Calculated properties

We ran PBE on CsPbI2Br perovskite (P4/mmm) (remark: doubtful: the cell and its end members may not have kept one structure) and found that its mixing energy relative to CsPbBr3 and CsPbI3 in the Pm-3m structure is 2.480 meV atom⁻¹.
We ran HSE06 on Cs2Pb2IBr5 (I4/mmm) (remark: doubtful: it includes the strain energy of another functional's geometry) and found that its mixing energy relative to CsPbBr3 and CsPbI3 in the Pm-3m structure is 3.480 meV atom⁻¹.